* zinc-blende GaAs, silicon atom occupying an arsenic lattice site, defect charge -1, concentration 1e20 cm⁻³, carrier-phonon scattering not included: PBEsol (partly with r2SCAN force constants) + T-matrix and Boltzmann transport (remark: the same calculation in r2SCAN missed its lab check on dopants that give free carriers; the defect's scattering is probably a little low) avg. phonon-defect relaxation rate 1/τ_def (f = 0.5 THz) 0.0076 ns⁻¹, avg. phonon-defect relaxation rate 1/τ_def (f = 1 THz) 0.15 ns⁻¹, avg. phonon-defect relaxation rate 1/τ_def (f = 1.5 THz) 1.3 ns⁻¹, avg. phonon-defect relaxation rate 1/τ_def (f = 2 THz) 12 ns⁻¹, avg. phonon-defect relaxation rate 1/τ_def (f = 3 THz) 18 ns⁻¹, avg. phonon-defect relaxation rate 1/τ_def (f = 4 THz) 5.8 ns⁻¹
* amorphous InGaZnO4 with 6.9 OH per nm², N atom (bonded to 2 H and N; accepting an H bond from O) of intact adsorbed N2H4, coverage 0.86 per nm²: HSE06 ΔSCF on r2SCAN+rVV10 geometries (remark: its lab check passed, but had no case like this; one small patch, and a learned potential made the glass; the surface is metastable, as it has a lower form) N 1s XPS binding energy referred to the vacuum level of the surface before adsorption and calibrated to a single measured peak 404.93 eV
* Co substituting for Si at the asymmetric 61.9° grain boundary (1 -5 5)/(-7 -1 1) (Σ17) in fluorite CoSi2, lowest-energy candidate structure, antisites per unit area: 7.93 nm⁻²: r2SCAN meta-GGA (remark: not checked against measurements; a lower structure may exist) per-antisite average segregation energy relative to a bulk CoSi2 substitutional site (negative values favour segregation) -1.19 eV
* amorphous MoO3 surface bearing 4.1 OH groups per square nanometer, a model of the native oxide on Mo metal, reaction OH* + aniline → NHPh* + H2O, lateral cell area 1.46 nm², under 10 Pa of gas: transition-state theory on r2SCAN+rVV10 (remark: this method missed its lab check on sticking probabilities; an upper limit; one patch of a glass that a learned potential made; with estimated vibrations) base-10 logarithm of the reactive sticking coefficient, 250 °C -8.4
* aqueous-phase reaction of F⁻ with Si(SiH3)2(OH)-SiH3 (Si cluster model) that breaks the Si-Si bond, 2 additional explicit H₂O, etchant at 1 mol L⁻¹, associative reaction path: DLPNO-CCSD(T)/CBS//B3LYP-D4 plus ωB97M-V/SMD solvation (remark: this method missed its lab check; the change with temperature is unreliable) base-10 logarithm of the per-bond Eyring rate in s⁻¹ at 80 °C and an etchant concentration of 1 mol L⁻¹ 3.4
* normal-density SiO2 continuous random network generated by bond switching, one H2 molecule: transition-state theory on rev-vdW-DF2 on r2SCAN+rVV10 geometries (remark: the same calculation in r2SCAN+rVV10 missed its lab check on average over such films; the glass is a bond-switching model; uncertain by an order of magnitude or more; this model of silica is too open, and so too permeable; in some cells what the saddle joins is unconfirmed) log10 permeability in mol/(m s Pa) at 25 °C (dilute-gas limit, median of 5 cells) -17.6, log10 permeability in mol/(m s Pa) at 200 °C (dilute-gas limit, median of 5 cells) -15.9, log10 permeability in mol/(m s Pa) at 400 °C (dilute-gas limit, median of 5 cells) -15.0, log10 permeability in mol/(m s Pa) at 900 °C (dilute-gas limit, median of 5 cells) -14.0
* H:Si(100)-2×1 with both atoms of every dimer singly terminated, reaction Si-H* + SiMe3(NHSiMe3) → Si-SiMe3* + SiMe3(NH2) (ligand exchange on a hydrogen-ended surface), computational cell spanning 1.18 nm^2: r2SCAN+rVV10 ΔZPE‡ relative to the adsorbed pre-reaction complex 0.09 eV, ΔE_ZPE of the TS, referenced to infinitely separated reactants 0.09 eV, ΔE_ZPE for reactant adsorption before reaction 0.00 eV, zero-point vibrational energy (ZPVE) correction to the energy of reaction, from separated reactants to separated products 0.07 eV
* Si-O scission by OH⁻ (aqueous, HSQ cluster model SiH(OH)2-OSiH3), 3 additional explicit H₂O, etchant at 1 mol L⁻¹, associative reaction path: LC-ωPBE-D3(BJ)/SMD//B3LYP-D4 (remark: this method missed its lab check) ΔG(separated reactants → reactant complex) at 25 °C -9.4 kJ mol⁻¹, ΔG‡(TS1) vs. separated reactants (Si–O formation, 25 °C) 44.9 kJ mol⁻¹, Gibbs free energy of the intermediate (adduct) relative to the separated reactants at 25 °C 13.5 kJ mol⁻¹, G(TS2) − G(separated reactants) for the Si–O bond-breaking step at 25 °C 24.8 kJ mol⁻¹, ΔG of the product complex vs. separated reactants (25 °C) -7.1 kJ mol⁻¹